Simulation summary

CdHgS2 (R3m) (+2.4% biaxial strain in the (0001) plane, other dimensions held) was studied in DFT-r2SCAN, where its mean nearest-neighbour distance equals 2.593 angstrom, its minimum first-shell distance around S equals 2.586 angstrom and its first-shell S bond distance (max.) equals 2.611 angstrom. CoAl<sub>2</sub> intermetallic (Cmcm, No. 63) (constrained to the TiAl<sub>2</sub> lattice) was studied in DFT-PBEsol, where its mean nearest-neighbour distance equals 2.628 angstrom and its average Co-site bond length (12 nearest neighbors) equals 2.880 angstrom. MoNbSeTe3 (P3m1) (on the lattice of MoVSeTe3) was studied in rev-vdW-DF2, where its mean nearest-neighbour distance equals 2.691 angstrom and its average Nb-site bond length (6 nearest neighbors) equals 2.694 angstrom. Within DFT-PBEsol, K<sub>2</sub>MnF<sub>6</sub> (potassium manganese fluoride) (Fm-3m, No. 225) (constrained to the Rb<sub>2</sub>MnF<sub>6</sub> lattice) is found to have a mean nearest-neighbour distance of 2.086 angstrom and an average K-site bond length (12 nearest neighbors) of 3.007 angstrom. Within rev-vdW-DF2, CuFeSeTe (Pmm2) (on the lattice of MnFeSeTe) is found to have a mean nearest-neighbour distance of 2.447 angstrom and an average Cu-site bond length (8 nearest neighbors) of 2.518 angstrom. BaZnO<sub>2</sub> (barium zinc oxide) (P3<sub>1</sub>21, No. 152) (+1.5% equibiaxial strain in (0001), other strain components zero) was studied in DFT-PBE, where its mean nearest-neighbour distance equals 2.160 angstrom, its minimum first-shell distance around Zn equals 1.970 angstrom and its first-shell Zn bond distance (max.) equals 2.079 angstrom. KLi3GeO4 (P-1) (-1.5% biaxial strain in the (001) plane, other dimensions held) was studied in DFT-PBEsol, where its mean nearest-neighbour distance equals 1.915 angstrom, its minimum first-shell distance around Ge equals 1.765 angstrom and its first-shell Ge bond distance (max.) equals 1.844 angstrom. Mo<sub>3</sub>Ga intermetallic (Pm-3n, No. 223) (constrained to the Mn<sub>3</sub>Ga lattice) was studied in DFT-PBEsol, where its mean nearest-neighbour distance equals 2.296 angstrom and its average Mo-site bond length (14 nearest neighbors) equals 2.591 angstrom. Hg3Zn2Se2Te3 (R3m) (+2.4% uniaxial strain along [11-20], other dimensions held) was studied in DFT-PBE, where its mean nearest-neighbour distance equals 2.683 angstrom, its minimum first-shell distance around Se equals 2.491 angstrom and its first-shell Se bond distance (max.) equals 2.757 angstrom. TiTaC<sub>2</sub> (titanium tantalum carbide) (Pmmn, No. 59) (+1.5% shear, axes [001] and [100]) was studied in DFT-r2SCAN, where its mean nearest-neighbour distance equals 2.167 angstrom, its minimum first-shell distance around Ta equals 2.176 angstrom and its first-shell Ta bond distance (max.) equals 2.242 angstrom. Within PBE+D3(BJ), Mo2S3Se (R3m) (-3% biaxial strain in the (0001) plane, other dimensions held) is found to have a mean nearest-neighbour distance of 2.401 angstrom, a minimum first-shell distance around S of 2.375 angstrom and a first-shell S bond distance (max.) of 2.386 angstrom. 2H-CuInO2 (P63/mmc) (+1.6% biaxial strain in the (11-20) plane, other dimensions held) was studied in DFT-PBE, where its mean nearest-neighbour distance equals 1.966 angstrom, its minimum first-shell distance around O equals 1.877 angstrom and its first-shell O bond distance (max.) equals 1.877 angstrom.